* diindium trioxide (In2O3) (#12): PBEsol lowest zone-centre optic mode frequency (negative when imaginary) 43.88 cm^-1
* NiTiP (#187): PBEsol lowest zone-centre optic mode frequency (negative when imaginary) 128.6 cm^-1